Simulation summary

* bixbyite In2O3 (Ia-3), Ag on In's site, charge -1, spin 1/2, on the In site with 6 O at a mean 2.19 Å, about C2 symmetry, nucleus: O with 3 In at 2.13 to 2.18 Å and 1 Ag at 2.29 Å, 2.29 Å from the atom with the most spin, mean of 2 alike: HSE06 Fermi contact hyperfine coupling a_iso of ¹⁷O -35.5 MHz, anisotropic ¹⁷O hyperfine coupling constant b (A∥ = a + 2b) -16.9 MHz, ¹⁷O quadrupolar coupling constant CQ 1.07 MHz, asymmetry parameter of the electric-field-gradient (EFG) tensor 0.63, atomic spin population (Voronoi partitioning) 0.099 electrons, l = 0 projected spin population in the atom's PAW sphere 0.005 electrons
* non-crystalline In–Ga–Zn oxide with [In]:[Ga]:[Zn] = 2:1:2, In atom (bonded to 4 O; to 5 O without the defect; 2.59 Å from the defect) at interstitial H (charge -1; as a hydroxyl; nearest metals In at 2.6 Å, In at 2.7 Å, Ga at 2.7 Å, In at 2.8 Å and In at 3.0 Å): HSE06 on r²SCAN geometries (remark: such values missed their lab check, which had only other elements; a learned potential made the glass; it may ionize in a larger cell; metals trap two of the electrons, and in HSE06 such forms are almost never as stable as charge +1; includes a lasting rearrangement of the glass; the sign means little, as η is near 1) indium-115 quadrupolar coupling C_Q -167 MHz
* polar o-ZrO2 co-doped on the cation sublattice with La (6.25%) and Ta (6.25%), film orientation (001), biaxial strain 0%, one Zr28La2Ta2O64 SQS, switching path: uniform, via tetragonal: LDA (remark: not checked against measurements) polarisation switching barrier 27.1 meV per formula unit, ΔE between final and initial polarization states, E_final − E_initial, with dopants kept on their original sites -6.6 meV per formula unit, spontaneous polarisation along c, taken as half the switched charge 53.3 μC/cm²
* hydroxylated monoclinic HfO2(-111) surface bearing 2.3 terminal OH and 2.3 bridging OH per nm², reaction O-H* + AlBr3 → O-AlBr2* + HBr (first ligand exchange), A_cell = 1.31 nm²: RPBE//r²SCAN+rVV10 (remark: r2SCAN+rVV10 missed its lab check on barriers; a lower path may exist; other bonds change too; the saddle covers only part of the step; the saddle may be that of another motion) activation energy measured from the first image of the path 0.68 eV, barrier height measured from the separated reactants -0.46 eV, overall energy barrier including desorption (largest rise from any state to a subsequent one) 0.70 eV